{"formula": "wurtzite aluminum nitride", "case": "B dopant on an Al site neighboring a Be dopant on an Al site (B_Al–Be_Al), charge state -1", "xc": "DFT-r2SCAN", "Bader charge of one N atom 3.2 Å from the defect center [e]": -2.39, "Bader charge of one Al atom 3.3 Å from the defect center [e]": 2.39, "Al Bader charge averaged over 2 atoms located 3.4 Å from the center of the defect [e]": 2.40, "N Bader charge averaged over 2 atoms located 3.5 Å from the center of the defect [e]": -2.40, "Bader charge of one Al atom 4.0 Å from the defect center [e]": 2.39}